Simulation summary

r2SCAN+rVV10 gives the reaction [C2H3O2]* + HfCp2Cl2 → Cl* + [C2H3O2]Hf(C5H5)2Cl* (HfCp2Cl2 = dichlorobis(cyclopentadienyl)hafnium) at a full inhibitor layer of acetic acid (bound by AcOH + OH* → C2H3O2* + H2O; 6.7 per nm²) on amorphous HfO2 with 6.7 OH per nm² (1.19 nm² cell) (remark: an unconfirmed saddle; one patch of a glass that a learned potential made) a Bader charge of the reacting O atom at the transition state of -1.27 e and a Bader charge of the reacting Cl atom at the transition state of -0.68 e.